perovskite phase of GdScO3, (111) film at +2% biaxial strain, space group P21/c, pseudocubic axes a ≤ b ≤ c by PBEsol on r²SCAN+rVV10 geometries (remark: not checked against measurements) => site-averaged aa component of the Gd Born effective charge tensor 4.05 e, average Z*bb(Gd) 4.05 e, mean gadolinium Born dynamical charge along c 3.48 e, site-averaged aa component of the Sc Born effective charge tensor 4.09 e, average Z*bb(Sc) 4.09 e, mean scandium Born dynamical charge along c 3.93 e